Crystal, Case, Method, Remark, Molecular adsorption energy (negative if bound) [eV]
bare Pt(111), "tricarbonyl(trimethylenemethane)ruthenium adsorbed on a full inhibitor layer of 3-hexyne (bound by hexyne → C6H9* + ½ H2; 3.0 per nm²), 1.67 nm² cell", rev-vdW-DF2//r²SCAN+rVV10, not checked against measurements, -0.54
amorphous Al2O3 with 7.2 OH per nm², "tetrakis(dimethylamido)molybdenum adsorbed on a full inhibitor layer of acetic acid (bound by AcOH + OH* → C2H3O2* + H2O; 5.4 per nm²), 1.11 nm² cell", optB88-vdW//r²SCAN+rVV10, not checked against measurements; one patch of a glass that a learned potential made; the reference layer relaxed to a lower form; the slab has a lower form, -0.83
Si0.5Ge0.5(100)-(2×1) with the dangling bond of each dimer atom saturated by one H, "MoOCl4 adsorbed, lateral cell area: 1.22 nm²", optB88-vdW//r²SCAN+rVV10, not checked against measurements; an electron probably moves on adsorption; one random arrangement of the alloy, -1.04
"monoclinic ZrO2(-111), hydroxylated (4.5 bridging OH per nm²)", "tetrakis(dimethylamido)hafnium adsorbed on a full inhibitor layer of acetic acid (bound by AcOH + OH* → C2H3O2* + H2O; 4.5 per nm²), lateral cell area: 1.33 nm²", rev-vdW-DF2//r²SCAN+rVV10, not checked against measurements, -0.64